r²SCAN+SOC gives molybdenum-site erbium in layered hexagonal MgMoN2 (site fraction 1/8) a theoretical gap between filled and empty levels of 0.000 eV. hybrid DFT (HSE06) predicts that antimony-site germanium in HgSbP (P3m1) (site fraction 1/9) has a density of states within about 0.4 eV of the Fermi level of 0.261 states/eV per atom.